When RuCoGa2 in P4/mmm is calculated with LDA, the calculated density is 10.18 g/cm^3, the average distance from each atom to its closest neighbor is 2.496 Å, the lattice parameter a is 2.910 Å, the c lattice constant is 5.766 Å and the average nearest-neighbor distance at the 14-coordinate Co site is 2.660 Å.
We ran SevenNet-l3i5+D3(BJ) (machine-learned potential) on CaF2 in P42/mnm and found that its total-energy difference E − E_Pnma is 27.02 meV per atom.